Simulation summary

formula; theory; remark; thermochemical threshold E_th(0 K) [eV]
the gas-phase dissociative electron attachment e⁻ + Hf(NH2)(NMe2)2 → Hf(NMe2)2 + NH2⁻; ωB97M-V//ωB97X-D3(BJ); not checked against measurements; 3.54
dissociative ionization of gas-phase SnCl(OH)₂ by electron impact to give Sn(OH)₂⁺ + Cl + 2e⁻; r2SCAN-D4//ωB97X-D3(BJ); not checked against measurements; 11.29
gas-phase dissociative ionization e⁻ + AlMe(NHtBu) → Al(NHtBu)⁺ + CH3 + 2 e⁻; ωB97M-V//ωB97X-D3(BJ); not checked against measurements; 9.41
dissociative electron attachment to gas-phase HCOCl yielding H⁻ and ClCO; B2GP-PLYP-D3(BJ)//ωB97X-D3(BJ); not checked against measurements; 3.27
the gas-phase ion-pair formation e⁻ + Si(iPr)Cl3 → SiCl3⁻ + iPr⁺ + e⁻; B2GP-PLYP-D3(BJ)//ωB97X-D3(BJ); not checked against measurements; 8.17
gas-phase dissociative ionization e⁻ + GaEtCl → GaEt + Cl⁺ + 2 e⁻; B2GP-PLYP-D3(BJ)//ωB97X-D3(BJ); not checked against measurements; 15.91
dissociative electron ionisation of isolated Mn(OH)(CO)₃ (products: Mn(OH)(CO)₂, CO⁺, 2 e⁻); r2SCAN-D4//ωB97X-D3(BJ); "not checked against measurements; a ground state's spin is unsure"; 15.89
dissociative electron attachment to gas-phase CFBr₂ yielding Br⁻ and CFBr; B2GP-PLYP-D3(BJ)//ωB97X-D3(BJ); not checked against measurements; -1.27